Simulation summary

Ca5O6Sr (C2/m, monoclinic), V_Sr / r2SCAN with HSE06 band edges / zero-phonon line for electron capture in charge state -1 3.81 eV / relaxation energy E_rel (electron capture, initial charge -1) 0.91 eV / mean phonon energy of the q → q − 1 electron-capture transition with q = -1 50 meV / lower bound to the Huang-Rhys S factor for electron capture at a centre in charge state -1 18.3 / classical ΔEb for nonradiative electron capture at charge -1 2.30 eV / emission maximum assuming radiative electron capture by a center of charge -1 2.90 eV